Calculated properties

Task: estimate the GGA-PBEsol result for the BaPdAs(11-20) surface (space group P-6m2, #187) (4.3 Å thick film).
Answer: E_vac − E_F 3.5 eV